We ran r²SCAN+rVV10 on a surface Zr atom (bonded to 6 O, and to Si of the adsorbate; 1.1 Å below the adsorbate-free surface's top heavy atom) beside the adsorbed product of the step SiCl3* → SiCl2* + Cl* (earlier: Si2Cl6 dissociates at its bond to SiCl3; SiCl3 = trichlorosilyl) on bare (-111) surface of monoclinic ZrO<sub>2</sub> (adsorbed at an areal density of 0.75/nm²) (remark: the product may have lower forms) and found that its shortest Zr–O bond length is 2.10 Å, its longest Zr-O bond distance is 2.27 Å and its zirconium–silicon bond distance to the adsorbate is 2.88 Å.